Relaxed structures from a DFT study of a Ga dangling bond (backed by two As and one O) near the interface of Al2O3 on cation-terminated In0.5Ga0.5As(001)

They can include metastable forms and reference structures, such as a clean host or a free molecule. Learned potentials proposed many of the starting structures, and made any amorphous part.

A reaction's end (Al58As48ClGa28H3In28O98), relaxed in r2SCAN:
264
Lattice="11.849 0 0 0 11.7451 0 0.4268 0.5867 31.418" pbc="T T T"
In 0.468 0.134 0.021
In 6.544 5.634 0.003
Ga 9.138 3.166 0.099
O 7.874 10.661 0.127
H 3.243 0.538 0.27
In 11.42 6.706 0.29
In 6.1 0.197 0.404
Ga 2.656 3.506 0.568
Ga 8.967 9.346 0.845
Ga 2.933 9.225 0.863
As 7.67 1.866 1.666
As 10.287 4.767 1.659
As 4.38 4.966 1.663
As 7.547 7.502 1.746
As 1.627 1.69 1.878
As 1.546 7.55 1.858
As 10.557 10.841 1.887
As 4.491 10.652 2.021
In 5.938 3.344 3.079
Ga 9.032 0.434 3.227
In 11.882 3.289 3.185
Ga 8.908 6.126 3.249
Ga 3.07 6.231 3.318
In 6.03 8.995 3.31
In 0.085 9.191 3.337
Ga 3.048 0.372 3.399
As 7.663 10.594 4.635
As 4.478 1.859 4.714
As 1.686 4.701 4.686
As 7.542 4.689 4.706
As 10.31 7.631 4.689
As 10.311 1.885 4.751
As 4.364 7.688 4.815
As 1.705 10.606 4.814
In 6.054 0.304 6.132
Ga 8.977 9.133 6.148
In 11.913 0.368 6.187
Ga 3.059 3.27 6.175
Ga 8.929 3.287 6.208
In 0.092 6.194 6.157
In 6.003 6.185 6.203
Ga 3.043 9.167 6.28
As 1.691 1.815 7.649
As 10.329 4.742 7.643
As 7.605 7.689 7.637
As 10.327 10.6 7.628
As 7.602 1.78 7.658
As 4.402 4.722 7.661
As 1.666 7.661 7.669
As 4.444 10.638 7.668
Ga 3.053 0.345 9.112
Ga 8.977 0.313 9.109
In 6.007 3.257 9.124
In 11.924 3.267 9.119
Ga 3.042 6.191 9.108
Ga 8.978 6.219 9.093
In 6.007 9.138 9.132
In 11.905 9.135 9.117
As 4.408 1.8 10.591
As 10.345 1.772 10.585
As 1.663 4.761 10.576
As 7.62 4.754 10.561
As 4.419 7.629 10.578
As 10.337 7.644 10.595
As 1.664 10.615 10.555
As 7.62 10.595 10.587
In 6.052 0.358 12.042
Ga 3.029 3.29 12.007
Ga 8.991 3.287 12.014
Ga 3.004 9.098 11.971
Ga 8.96 9.098 12.041
In 11.935 0.309 12.083
In 6.045 6.2 12.082
In 11.938 6.2 12.1
As 4.396 10.556 13.358
As 1.656 1.876 13.487
As 7.635 1.871 13.495
As 4.413 4.711 13.493
As 10.315 10.539 13.505
As 10.36 4.692 13.553
As 7.653 7.642 13.583
As 1.669 7.705 13.555
Ga 3.075 0.325 14.74
Ga 8.995 0.35 14.891
Ga 3.055 6.178 14.933
In 5.986 9.191 14.898
In 5.969 3.248 15.01
In 11.934 3.269 15.111
Ga 9.018 6.118 15.066
In 11.807 9.044 15.072
As 1.616 10.752 16.2
As 4.505 1.514 16.321
As 7.467 10.815 16.3
As 4.503 7.612 16.378
As 10.377 1.629 16.496
As 7.649 4.591 16.524
As 1.776 4.762 16.484
As 10.384 7.484 16.681
Ga 2.907 9.104 17.398
Ga 8.766 9.162 17.489
Ga 3.079 2.954 17.61
In 6.424 6.493 17.786
In 0.435 0.524 18.012
Ga 8.889 2.872 17.997
O 1.535 8.05 18.139
In 6.098 0.438 18.27
In 0.504 6.235 18.302
O 7.387 8.212 18.379
O 1.635 2.163 18.565
O 7.874 1.535 18.908
O 4.354 3.373 18.921
H 9.652 3.764 19.011
O 2.829 10.068 19.078
O 8.765 10.211 19.113
O 3.391 6.063 19.494
O 4.349 0.741 19.576
Al 1.374 9.032 19.578
O 0.757 4.66 19.749
O 5.746 10.292 19.664
Al 4.602 4.879 19.767
O 6.091 5.872 19.776
Al 7.241 9.343 19.752
O 11.52 9.369 19.821
O 11.691 11.794 19.943
Al 1.178 2.991 20.054
Al 10.218 10.677 20.115
Al 4.063 10.828 20.132
O 11.816 6.991 20.454
Al 4.404 2.286 20.552
Al 8.052 1.506 20.726
O 11.493 2.534 20.796
O 6.309 2.233 20.875
O 2.291 8.357 20.934
Al 3.13 6.853 20.981
O 9.612 0.524 21.101
O 2.63 2.964 21.069
Al 0.496 5.546 21.234
O 7.226 8.247 21.182
O 4.789 4.057 21.35
Al 6.231 6.75 21.347
Al 11.036 8.372 21.322
O 9.62 9.574 21.4
O 8.601 3.129 21.478
Al 11.455 0.88 21.621
O 3.225 10.65 21.787
Al 10.329 3.317 21.922
Al 6.743 3.72 21.883
O 7.381 11.95 21.889
O 2.16 5.696 21.977
O 4.584 6.967 21.971
O 4.342 1.233 22.142
O 10.998 4.938 22.215
O 6.966 5.467 22.334
O 1.282 0.951 22.362
Al 3.101 4.109 22.417
O 9.93 7.418 22.457
Al 8.527 8.58 22.479
O 0.366 9.078 22.507
Al 2.184 9.281 22.46
Al 6.025 1.121 22.575
Al 9.009 11.515 22.79
Al 2.911 12.146 22.787
O 10.891 11.466 23.019
O 11.042 2.339 23.224
O 6.558 2.728 23.334
Al 10.318 6.052 23.472
O 1.635 3.772 23.587
O 2.91 8.126 23.621
O 4.191 4.781 23.669
O 8.575 9.986 23.657
Al 1.081 2.08 23.774
Al 3.83 6.584 23.786
O 7.639 7.699 23.81
Al 11.83 10.244 23.807
O 8.861 1.193 23.934
Al 7.326 5.997 24.02
O 1.811 10.352 24.061
O 8.993 5.183 24.216
O 6.205 0.482 24.33
O 2.83 1.317 24.324
O 11.785 6.374 24.434
Al 7.354 1.806 24.586
Al 1.218 5.122 24.719
O 5.301 6.816 24.729
Al 10.344 1.692 24.875
Al 8.2 8.946 25.079
Al 2.425 9.003 25.087
O 12.118 1.451 25.203
Al 5.071 4.69 25.216
O 6.84 4.807 25.233
O 2.663 5.956 25.241
O 11.039 9.56 25.221
O 6.378 9.54 25.359
O 9.496 7.566 25.546
Al 8.576 4.154 25.698
Al 11.429 7.777 25.696
Al 3.735 1.47 25.849
O 10.274 3.368 25.77
Al 6.103 11.227 25.786
O 4.657 3.049 25.906
Al 5.413 8.167 25.884
O 7.856 2.534 26.063
O 1.268 8.32 26.198
O 3.748 8.764 26.208
O 9.775 0.505 26.251
O 1.071 4.31 26.297
O 4.585 11.769 26.457
O 8.606 9.706 26.677
Al 10.302 10.513 26.68
Al 0.755 1.05 26.813
O 4.558 5.363 26.894
Al 2.653 5.104 27.016
O 12.114 11.175 27.044
O 2.412 1.487 27.07
Al 11.455 3.682 27.085
O 11.166 6.583 27.059
Al 9.402 6.666 27.057
O 6.585 7.488 27.079
O 6.97 12.033 27.15
O 8.777 5.044 27.248
Al 8.479 1.265 27.341
Al 2.615 8.092 27.579
Al 4.903 3.64 27.689
O 11.583 2.081 27.851
O 1.94 6.452 27.976
Al 7.632 8.859 28.015
Al 5.622 6.323 28.11
O 3.152 3.795 28.194
O 10.817 9.468 28.202
O 4.919 2.016 28.311
Al 5.432 12.027 28.293
O 6.323 4.598 28.408
O 4.18 7.561 28.395
O 6.038 9.73 28.419
O 8.877 2.664 28.528
Al 12.132 6.226 28.462
O 8.868 7.482 28.46
Al 12.209 10.43 28.609
Al 3.111 1.927 28.687
Al 8.059 4.216 28.706
O 11.815 4.503 28.693
O 1.942 9.502 28.676
O 9.24 12.053 28.801
O 3.711 11.841 29.067
Al 10.542 1.464 29.199
Al 5.197 8.565 29.421
Al 9.983 8.501 29.454
O 8.416 9.519 29.515
O 6.187 7.104 29.737
O 11.437 7.205 29.691
Al 3.011 10.438 29.74
O 11.747 11.8 29.694
Al 8.077 11.184 29.792
O 6.513 12.035 29.798
O 1.796 2.128 29.902
Al 0.734 3.546 30.017
O 8.36 4.761 30.419
O 10.948 2.705 30.565
O 4.179 9.376 30.583
H 3.796 0.825 31.022
Cl 5.028 3.233 30.968
O 1.597 4.666 31.061
O 10.448 8.872 31.169
O 2.113 10.761 31.223

A reaction's end (Al58As48ClGa28H3In28O98), relaxed in r2SCAN:
264
Lattice="11.849 0 0 0 11.7451 0 0.4268 0.5867 31.418" pbc="T T T"
In 0.474 0.106 0.032
In 6.564 5.613 0.008
Ga 9.123 3.109 0.116
O 7.857 10.606 0.138
In 11.412 6.641 0.304
In 6.06 0.145 0.388
Ga 2.582 3.391 0.653
Ga 2.933 9.178 0.867
Ga 8.954 9.293 0.85
As 4.396 4.826 1.636
As 7.659 1.787 1.663
As 10.264 4.714 1.675
As 1.552 7.49 1.847
As 7.531 7.459 1.764
As 10.554 10.781 1.887
As 1.563 1.604 1.951
As 4.448 10.639 2.007
In 5.951 3.255 3.098
Ga 9.022 0.364 3.228
In 11.832 3.232 3.223
Ga 3.079 6.14 3.277
Ga 8.889 6.071 3.262
In 5.996 8.972 3.293
In 0.081 9.127 3.334
Ga 3.026 0.316 3.431
As 7.646 10.535 4.638
As 4.469 1.797 4.734
As 1.682 4.642 4.677
As 7.532 4.628 4.719
As 10.303 7.574 4.692
As 10.277 1.814 4.775
As 4.351 7.62 4.785
As 1.691 10.536 4.829
In 6.046 0.241 6.147
Ga 8.965 9.074 6.149
In 11.901 0.307 6.197
Ga 3.05 3.216 6.181
Ga 8.911 3.227 6.229
In 0.09 6.135 6.155
In 5.989 6.135 6.197
Ga 3.033 9.088 6.276
As 10.326 4.684 7.647
As 7.595 7.63 7.639
As 10.313 10.541 7.636
As 7.586 1.721 7.677
As 1.683 1.758 7.653
As 4.394 4.672 7.664
As 1.657 7.598 7.677
As 4.433 10.566 7.668
Ga 3.047 0.284 9.112
Ga 8.969 0.257 9.121
In 5.995 3.208 9.133
In 11.92 3.212 9.126
Ga 3.036 6.135 9.117
Ga 8.974 6.164 9.095
In 6.003 9.08 9.14
In 11.898 9.08 9.121
As 4.4 1.744 10.595
As 10.34 1.718 10.593
As 1.658 4.705 10.585
As 7.616 4.702 10.567
As 4.414 7.574 10.587
As 10.332 7.589 10.6
As 7.613 10.539 10.597
As 1.658 10.56 10.56
In 6.048 0.309 12.049
Ga 3.026 3.235 12.015
Ga 8.988 3.236 12.021
Ga 3.002 9.047 11.978
Ga 8.959 9.045 12.049
In 11.934 0.258 12.09
In 6.044 6.149 12.091
In 11.936 6.149 12.108
As 4.394 10.507 13.366
As 1.654 1.825 13.496
As 7.633 1.822 13.503
As 4.412 4.659 13.499
As 10.314 10.488 13.512
As 10.358 4.642 13.561
As 7.652 7.592 13.591
As 1.668 7.655 13.563
Ga 3.076 0.278 14.75
Ga 8.997 0.302 14.898
Ga 3.057 6.13 14.941
In 5.989 9.146 14.906
In 5.971 3.201 15.02
In 11.936 3.222 15.12
Ga 9.02 6.071 15.075
In 11.809 8.999 15.08
As 1.617 10.708 16.21
As 4.507 1.468 16.332
As 7.469 10.772 16.309
As 4.506 7.566 16.385
As 10.38 1.582 16.505
As 7.65 4.547 16.534
As 1.778 4.718 16.493
As 10.385 7.44 16.689
Ga 2.913 9.063 17.406
Ga 8.772 9.123 17.499
Ga 3.085 2.914 17.621
In 6.431 6.455 17.795
In 0.442 0.484 18.025
Ga 8.895 2.83 18.004
O 1.541 8.011 18.147
In 6.104 0.4 18.282
In 0.506 6.197 18.309
O 7.393 8.175 18.39
O 1.641 2.125 18.578
O 7.88 1.496 18.918
O 4.361 3.336 18.93
H 9.663 3.721 19.015
O 2.836 10.031 19.085
O 8.773 10.175 19.122
O 3.402 6.029 19.502
O 4.356 0.706 19.588
Al 1.38 8.996 19.583
O 5.753 10.257 19.674
O 0.764 4.624 19.757
Al 4.611 4.842 19.775
O 6.1 5.837 19.786
Al 7.248 9.308 19.763
O 11.526 9.334 19.826
O 11.703 11.757 19.959
Al 1.186 2.956 20.065
Al 10.226 10.644 20.126
Al 4.068 10.793 20.142
O 11.822 6.956 20.462
Al 4.411 2.251 20.564
Al 8.061 1.471 20.737
O 11.503 2.5 20.811
O 6.317 2.197 20.885
O 2.297 8.324 20.941
Al 3.14 6.821 20.987
O 9.622 0.489 21.111
O 2.639 2.933 21.079
Al 0.506 5.512 21.241
O 7.236 8.213 21.193
Al 11.043 8.337 21.329
O 4.8 4.022 21.358
Al 6.24 6.716 21.356
O 9.629 9.539 21.409
O 8.611 3.095 21.487
Al 11.467 0.846 21.635
O 3.232 10.618 21.797
Al 10.339 3.283 21.937
Al 6.752 3.685 21.892
O 7.391 11.917 21.9
O 2.168 5.665 21.982
O 4.593 6.942 21.978
O 4.349 1.2 22.156
O 11.011 4.904 22.226
O 6.978 5.434 22.342
O 1.294 0.921 22.379
Al 3.111 4.08 22.427
O 9.941 7.383 22.468
Al 8.537 8.546 22.49
O 0.372 9.046 22.514
Al 2.189 9.25 22.464
Al 6.033 1.089 22.585
Al 9.018 11.484 22.803
Al 2.921 12.11 22.809
O 10.9 11.435 23.031
O 11.054 2.308 23.241
O 6.569 2.695 23.343
Al 10.335 6.019 23.484
O 1.648 3.741 23.601
O 2.908 8.094 23.628
O 4.201 4.763 23.67
O 8.587 9.951 23.668
Al 1.096 2.049 23.792
Al 3.838 6.561 23.791
O 7.648 7.663 23.822
Al 11.837 10.21 23.815
O 8.873 1.162 23.945
Al 7.353 5.958 24.023
O 1.818 10.324 24.065
O 9.011 5.144 24.224
O 2.841 1.285 24.347
O 6.215 12.194 24.335
O 11.8 6.343 24.446
Al 7.364 1.772 24.595
Al 1.231 5.089 24.734
O 5.297 6.786 24.751
Al 10.358 1.662 24.891
Al 8.211 8.912 25.091
Al 2.431 8.977 25.093
O 12.134 1.433 25.227
Al 5.077 4.691 25.224
O 6.85 4.785 25.242
O 11.053 9.528 25.233
O 2.677 5.922 25.257
O 6.391 9.506 25.371
O 9.51 7.529 25.556
Al 8.585 4.122 25.71
Al 11.441 7.745 25.71
O 10.285 3.339 25.787
Al 6.11 11.194 25.79
Al 3.746 1.453 25.876
O 4.65 3.047 25.906
Al 5.421 8.139 25.905
O 7.865 2.506 26.069
O 1.28 8.293 26.213
O 3.757 8.754 26.205
O 1.084 4.282 26.316
O 9.79 12.22 26.26
O 4.598 11.743 26.469
O 8.628 9.671 26.687
Al 10.319 10.484 26.692
Al 0.779 1.026 26.836
O 4.572 5.347 26.916
Al 2.667 5.077 27.026
O 2.434 1.462 27.109
Al 11.468 3.649 27.101
O 11.18 6.545 27.069
Al 9.414 6.629 27.068
O 6.606 7.459 27.091
O 12.129 11.152 27.056
O 6.989 12.002 27.141
Al 8.49 1.234 27.347
O 8.776 5.012 27.262
Al 2.633 8.083 27.588
Al 4.916 3.624 27.688
O 11.592 2.05 27.869
O 1.964 6.431 27.994
Al 7.655 8.828 28.024
Al 5.632 6.307 28.133
O 3.169 3.771 28.217
O 10.843 9.431 28.212
O 4.956 1.999 28.282
Al 5.459 12.013 28.292
O 4.21 7.576 28.376
O 6.071 9.718 28.425
O 8.873 2.627 28.537
O 6.32 4.575 28.453
Al 12.151 6.193 28.469
O 8.888 7.445 28.473
Al 12.231 10.4 28.618
Al 3.151 1.898 28.739
Al 8.059 4.179 28.719
O 11.827 4.473 28.71
O 1.976 9.501 28.692
O 9.256 12.013 28.802
O 3.761 11.849 29.111
Al 10.553 1.417 29.21
Al 5.22 8.562 29.422
Al 10.005 8.465 29.463
O 8.443 9.485 29.521
O 6.205 7.101 29.749
O 11.462 7.173 29.7
O 11.754 11.758 29.711
H 3.61 5.356 29.838
Al 3.047 10.448 29.758
Al 8.094 11.148 29.799
O 6.548 12.019 29.783
O 1.784 2.087 29.914
Al 0.712 3.495 30.036
H 4.051 5.783 30.261
O 8.357 4.718 30.436
O 10.934 2.657 30.577
O 4.197 9.354 30.591
Cl 4.737 2.762 31.046
O 1.546 4.583 31.13
O 10.443 8.811 31.189
O 2.164 10.78 31.242

A reaction's end (Al58As48ClGa28H3In28O98), relaxed in HSE06:
264
Lattice="11.849 0 0 0 11.7451 0 0.4268 0.5867 31.418" pbc="T T T"
O 7.634 10.38 0.024
In 0.396 0.036 0.093
Ga 9.064 3.11 0.148
In 6.398 5.563 0.052
Ga 2.655 3.273 0.307
In 11.519 6.493 0.312
In 6.15 0.056 0.43
Ga 8.872 9.157 0.678
Ga 2.942 9.146 0.83
As 7.658 1.749 1.704
As 4.431 4.566 1.665
As 10.272 4.657 1.695
As 7.503 7.381 1.741
As 1.609 7.429 1.836
As 10.445 10.659 1.816
As 1.636 1.587 1.853
As 4.448 10.608 1.996
Ga 9.032 0.29 3.234
In 11.888 3.147 3.157
In 5.975 3.156 3.213
Ga 3.137 6.019 3.224
Ga 8.885 6.029 3.247
In 6.012 8.921 3.265
In 0.057 9.062 3.266
Ga 2.989 0.274 3.401
As 7.632 10.484 4.643
As 10.313 1.765 4.742
As 1.687 4.581 4.652
As 7.559 4.585 4.745
As 10.309 7.524 4.676
As 4.366 7.551 4.743
As 4.447 1.699 4.771
As 1.657 10.473 4.786
In 0.099 6.078 6.125
Ga 8.97 9.026 6.141
In 6.041 0.171 6.17
In 11.902 0.251 6.181
Ga 3.042 3.166 6.181
Ga 8.944 3.17 6.222
In 5.992 6.094 6.19
Ga 3.022 9.022 6.226
As 10.345 4.642 7.644
As 7.593 7.586 7.638
As 10.315 10.5 7.633
As 1.669 1.707 7.652
As 7.588 1.677 7.668
As 4.395 4.632 7.658
As 1.649 7.55 7.658
As 4.415 10.494 7.66
Ga 3.043 0.236 9.103
Ga 8.967 0.218 9.118
In 5.999 3.17 9.12
In 11.922 3.169 9.127
Ga 3.034 6.099 9.11
Ga 8.978 6.121 9.089
In 5.997 9.033 9.133
In 11.902 9.038 9.107
As 4.401 1.709 10.584
As 10.337 1.687 10.596
As 1.65 4.673 10.586
As 7.608 4.667 10.566
As 4.409 7.541 10.592
As 10.333 7.56 10.596
As 1.647 10.522 10.561
As 7.596 10.506 10.594
In 6.041 0.282 12.046
Ga 3.025 3.204 12.009
Ga 8.982 3.206 12.023
Ga 2.999 9.022 11.985
Ga 8.95 9.018 12.043
In 11.931 0.23 12.086
In 6.04 6.119 12.085
In 11.933 6.125 12.103
As 4.389 10.493 13.38
As 1.644 1.8 13.498
As 7.618 1.796 13.51
As 4.409 4.637 13.499
As 10.303 10.472 13.511
As 10.351 4.627 13.561
As 1.654 7.634 13.57
As 7.635 7.572 13.593
Ga 3.066 12.009 14.77
Ga 8.988 0.283 14.908
Ga 3.054 6.113 14.942
In 5.983 9.133 14.912
In 5.964 3.188 15.018
In 11.929 3.209 15.109
Ga 9.004 6.055 15.073
In 11.801 8.996 15.074
As 1.584 10.712 16.23
As 7.455 10.757 16.329
As 4.498 1.475 16.351
As 4.492 7.563 16.395
As 10.364 1.591 16.51
As 7.622 4.549 16.542
As 1.764 4.702 16.494
As 10.369 7.439 16.684
Ga 2.884 9.058 17.415
Ga 8.755 9.113 17.531
Ga 3.081 2.922 17.654
In 6.411 6.46 17.814
In 0.421 0.519 18.037
Ga 8.862 2.834 18.011
O 1.508 8.004 18.155
In 6.089 0.407 18.284
In 0.469 6.197 18.273
O 7.374 8.17 18.422
O 1.632 2.141 18.613
O 7.839 1.512 18.942
O 4.349 3.356 18.969
H 9.635 3.725 19.027
O 2.807 10.031 19.085
O 8.755 10.165 19.155
O 3.43 6.062 19.538
O 4.352 0.726 19.607
Al 1.337 8.986 19.585
O 5.728 10.27 19.677
O 0.757 4.664 19.756
Al 4.612 4.858 19.811
O 6.104 5.848 19.814
Al 7.22 9.318 19.778
O 11.491 9.364 19.848
O 11.665 11.787 19.961
Al 1.185 2.997 20.087
Al 4.04 10.812 20.13
Al 10.197 10.674 20.151
O 11.804 7.001 20.476
Al 4.393 2.266 20.593
Al 8.037 1.497 20.76
O 11.493 2.538 20.818
O 6.296 2.222 20.922
O 2.284 8.344 20.934
Al 3.148 6.857 21.012
O 9.595 0.523 21.119
O 2.638 2.989 21.104
Al 0.506 5.56 21.233
O 7.224 8.243 21.224
Al 11.012 8.371 21.345
O 4.801 4.056 21.402
Al 6.243 6.738 21.375
O 8.596 3.124 21.503
O 9.61 9.598 21.47
Al 11.446 0.882 21.627
O 3.201 10.662 21.773
Al 10.327 3.319 21.939
Al 6.742 3.708 21.919
O 7.374 11.948 21.933
O 2.162 5.706 21.99
O 4.604 6.998 22.012
O 4.326 1.218 22.187
O 11.011 4.94 22.217
O 1.273 0.975 22.38
Al 3.129 4.146 22.45
O 6.992 5.46 22.36
Al 2.165 9.301 22.423
O 9.9 7.414 22.474
Al 8.507 8.588 22.539
O 0.355 9.079 22.515
Al 6.012 1.119 22.607
Al 9.002 11.492 22.814
Al 2.882 12.129 22.829
O 10.884 11.483 23.027
O 11.044 2.359 23.251
O 6.562 2.718 23.369
Al 10.348 6.058 23.472
O 1.659 3.787 23.607
O 2.891 8.174 23.598
O 4.215 4.87 23.698
O 8.538 9.977 23.723
Al 1.07 2.105 23.781
Al 3.859 6.678 23.808
Al 11.819 10.259 23.793
O 7.607 7.693 23.869
O 8.879 1.178 23.952
Al 7.445 5.971 24.017
O 1.803 10.429 23.994
O 9.049 5.151 24.224
O 6.2 0.481 24.371
O 2.82 1.347 24.359
O 11.809 6.399 24.409
Al 7.377 1.785 24.593
Al 1.218 5.146 24.694
Al 10.354 1.693 24.899
O 5.186 6.888 24.939
Al 2.402 9.093 25.024
O 12.133 1.497 25.236
O 2.653 6.008 25.218
Al 8.147 8.936 25.165
O 11.061 9.581 25.218
Al 5.087 4.883 25.26
O 6.862 4.865 25.25
O 6.351 9.569 25.549
O 9.536 7.541 25.554
Al 8.603 4.139 25.721
Al 11.449 7.802 25.69
O 10.299 3.37 25.783
Al 3.689 1.592 25.88
Al 6.055 11.276 25.851
O 4.575 3.197 25.986
O 7.869 2.536 26.059
O 1.284 8.378 26.147
O 3.701 9.019 26.141
Al 5.351 8.216 26.169
O 9.789 0.497 26.269
O 1.099 4.372 26.301
O 4.592 11.958 26.55
O 8.689 9.66 26.739
Al 10.344 10.5 26.701
Al 0.748 1.105 26.855
Al 2.664 5.275 26.898
O 4.565 5.448 26.995
O 11.258 6.562 27.027
O 2.4 1.61 27.143
Al 11.478 3.701 27.095
Al 9.492 6.617 27.052
O 6.769 7.488 27.138
O 12.144 11.22 27.054
O 6.935 12.108 27.186
O 8.833 5.013 27.265
Al 8.492 1.247 27.36
Al 2.651 8.276 27.504
Al 4.927 3.76 27.708
O 11.544 2.099 27.884
O 2.049 6.598 27.919
O 4.474 7.912 28.075
Al 7.876 8.717 28.127
Al 5.726 6.371 28.212
O 10.967 9.4 28.169
Al 5.444 0.553 28.334
O 3.051 3.965 28.253
O 6.379 4.619 28.418
Al 0.399 6.233 28.422
O 4.837 2.225 28.479
O 8.881 2.633 28.525
O 9.078 7.372 28.519
O 2.023 9.607 28.645
Al 0.407 10.464 28.61
Al 8.105 4.198 28.733
O 11.858 4.522 28.686
O 6.484 9.819 28.719
Al 3.067 1.874 28.815
O 9.151 11.992 28.804
H 3.131 4.544 29.052
O 3.764 11.927 29.121
Al 10.457 1.41 29.205
Al 5.383 8.665 29.434
Al 10.212 8.417 29.484
O 8.735 9.447 29.558
Al 7.87 10.98 29.635
O 6.386 7.227 29.731
O 11.658 7.194 29.696
O 11.713 11.779 29.709
Al 3.081 10.497 29.75
O 6.504 12.199 29.792
O 1.691 2.099 29.89
Al 0.577 3.476 30.052
Cl 3.913 5.942 30.161
O 8.305 4.69 30.461
O 4.244 9.4 30.521
O 10.831 2.66 30.561
H 4.031 3.025 30.781
O 1.418 4.522 31.16
O 10.557 8.685 31.243
O 2.176 10.776 31.218
